DFT results

We ran r2SCAN-L on Mg2Hf2SbAs [Cmcm] (-1% biaxial strain in the (001) plane) and found that its density of states within about 0.4 eV of the Fermi level is 0.429 states/eV per atom.
When tetragonal La₆S₂Sn₃ [I4/mmm] is calculated with HSE06, the density of states within about 0.4 eV of the Fermi level is 0.472 states/eV per atom.
We ran PBEsol+SOC on tetragonal USiO₄ (uranium(IV) silicate) [I4₁/amd] (remark: doubtful) and found that its density of states within about 0.4 eV of the Fermi level is 0.795 states/eV per atom.
We ran GGA-PBEsol on monoclinic B₄NiPd₇ [Cm] and found that its density of states within about 0.4 eV of the Fermi level is 0.284 states/eV per atom.
We ran LDA on orthorhombic Al₈NbNi₂ [Immm] (+3% isotropic strain within the (100) plane) (remark: doubtful: the average over energy may be far from the value at the Fermi level itself, and can even change the other way) and found that its density of states within about 0.4 eV of the Fermi level is 0.321 states/eV per atom.
We ran r²SCAN on LiNbIrAl [P42/mmc] and found that its density of states within about 0.4 eV of the Fermi level is 0.295 states/eV per atom and its energy relative to the F-43m order is 169.4 meV/atom.
When hexagonal C₂GaW₃ [P6₃/mmc] is calculated with GAM, the density of states within about 0.4 eV of the Fermi level is 0.589 states/eV per atom.
We ran GGA-PBEsol on hexagonal Co₃V [P6₃/mmc] (-3% isotropic strain within the (101̄0) plane) and found that its density of states within about 0.4 eV of the Fermi level is 0.962 states/eV per atom, its energy relative to the unstrained cell is 36.41 meV/atom and its mean in-plane stress, positive in tension is -19.58 GPa.